First-principles data

| compound | space group | case | theory | calculated band gap [eV] |
|---|---|---|---|---|
| BaLaPt2Bi2 | P-3m1 | using the BaLaNi2Bi2 cell parameters | HSE06 | 0.00 |
| BaB2SnO6 | R-3 | - | HSE06 | 5.72 |